Calculated properties

| formula | space group | case | experiment | theory | remark | result |
|---|---|---|---|---|---|---|
| MoSTe | R3m | - | - | HSE06@PBE | - | calculated band-gap energy 0.88 eV |
| HfPt2Se6 | P-3m1 | - | - | r2SCAN+rVV10 | - | DOS within ~0.2 eV of EF 0.104 states/eV per atom |
| rutile GeO2 | P42/mnm | +1.6% uniaxial strain along [100] | unstrained GeO2 (rutile, P42/mnm): band gap = 4.68 eV | GW (G₀W₀@PBE) | - | calculated lowest direct band-gap energy E_dir 3.023 eV |
| Ge7Si | P3m1 | +1% biaxial strain in the (0001) plane | - | Tersoff (force field) | without LO-TO splitting | highest optical phonon frequency at Γ 420 cm⁻¹ |
| WRe3O12 | Pmm2 | +1.6% uniaxial strain along [100] | - | rVV10 | - | mean atomic volume 12.6 A^3/atom |
| AgScTe2 | P4/mmm | at 1 GPa | - | DFT-PBEsol | doubtful: it includes the strain energy of another functional's geometry | enthalpy with the P-4m2 phase taken as zero -112.9 meV per atom |
| InGaSb2 | P3m1 | - | - | DFT (LDA) | - | isotropic shear modulus μ (Hill approximation) 26.55 GPa; Hill-averaged Young's modulus 67.66 GPa; C11 86.89 GPa; C12 34.00 GPa; C13 25.21 GPa; C33 107.0 GPa |
| InAlN2 | I-42d | - | - | DFT-PBE | - | crystal density 5.403 g/cm3; mean NN distance 1.982 Å; lattice constant a 4.742 Å; c lattice constant 9.285 Å; shortest interatomic distance involving In 2.178 Å |
| ZrTiInN | P-6m2 | -2.25% biaxial strain in the (0001) plane | - | rSCAN | - | DOS within ~0.2 eV of EF 0.441 states/eV per atom |
| Al2SbAs | P-4m2 | - | - | DFT-PBEsol | - | average electron effective mass 0.13 m_e |
| Rb2NaCo3F12 | C2/m | - | - | PBE+U | - | maximum spin magnetic moment on a single atom 3.260 μ_B |
| Cd3MnTe4 | Pmm2 | +3% biaxial strain in the (001) plane | - | r2SCAN+rVV10 | - | average electron effective mass 0.13 m_e |
| AgCuMn2Sb2 | P-4m2 | +1.5% biaxial strain in the (001) plane | - | DFT-PBEsol | - | out-of-plane strain normal to (001) -1.369 % |
| spinel ZnCr2S4 | Fd-3m | -0.5% uniaxial strain along [001] | - | PET-OMat-S (machine-learned potential) | without LO-TO splitting | highest optical phonon frequency at Γ 369 cm⁻¹ |
| Co3NiSi8 | Pmmm | - | - | DFT-PBE | - | distance from Co to its farthest first-shell neighbor 2.331 Å |
| half-Heusler ZrCoBi | - | +1.5% uniaxial strain along [110] | - | DFT (r2SCAN) | - | mean atomic volume 19.8 A^3/atom |
| ScAlN2 | P3m1 | - | - | GW (G₀W₀@PBE) | - | calculated band-gap energy 4.46 eV |
| W5Ge3Si7 | Fmm2 | +2% uniaxial strain along [100], other dimensions held | - | AM05 | - | DOS within ~0.4 eV of EF 0.176 states/eV per atom |
| Zn2BiBr | R3m | - | - | PBE+D3(BJ) | - | DOS within ~0.2 eV of EF 0.165 states/eV per atom |
| Na2Zn2CSe | P4mm | +2.4% uniaxial strain along [001], other dimensions held | - | DFT-PBEsol | - | mean NN distance 2.449 Å; minimum first-shell distance around Na 2.794 Å |
| MoSeTe | P-6m2 | - | - | PBE+D3(BJ) | - | crystal density 7.674 g/cm3; mean NN distance 2.625 Å; lattice constant a 3.383 Å; c lattice constant 13.21 Å; mean distance d_avg of the 6 nearest atoms from the Mo site 2.625 Å |
| ScY2AlN4 | Cmmm | - | - | DFT-PBEsol | - | mean atomic volume 12.4 A^3/atom |
| W2Se3Te | - | two-dimensional structure, +1.5% uniaxial strain in its plane, at right angles to a shortest lattice vector | - | HSE06@PBE | doubtful | conduction band minimum below the vacuum level 3.33 eV |
| ZrH2 | I4/mmm | on the lattice of TiH2 | - | DFT-PBE | - | DOS within ~0.2 eV of EF 0.234 states/eV per atom; C11 382.6 GPa; C12 299.2 GPa; C13 326.2 GPa; C33 257.7 GPa; C44 -17.47 GPa |
| SiSn | P63mc | - | - | DFT-PBEsol | - | E_f 0.15 eV/atom |
| MgZn5O6 | P-4m2 | +0.75% uniaxial strain along [100] | - | rigid-ion Morse (force field) | - | mean atomic volume 11.7 A^3/atom |
| Pb2SnTiS6 | Amm2 | - | - | DFT (r2SCAN) | - | average electron effective mass 1.10 m_e |
| body-centered cubic As | - | - | - | PBE+D3(BJ) | - | DOS within ~0.4 eV of EF 0.521 states/eV per atom; total-energy difference E − E_Pm-3m 304.7 meV per atom |
| CoAl2 | P-3m1 | - | - | MACE-MPA-0 (machine-learned potential) | - | mean atomic volume 13.5 A^3/atom |
| TaNbP2 | P3m1 | - | - | WC | doubtful: it includes the strain energy of another functional's geometry | E_f -0.15 eV/atom |
| WS2 | P63/mmc | -2% biaxial strain in the (0001) plane | - | PBE+D3(BJ) | - | out-of-plane strain normal to (0001) 0.657 % |
| InP | - | +0.5% biaxial strain in the (001) plane | - | PET-OMAD-S+D3(BJ) (machine-learned potential) | - | strain energy 0.299 meV per atom; mean in-plane stress σ∥ (positive = tensile) 0.405 GPa |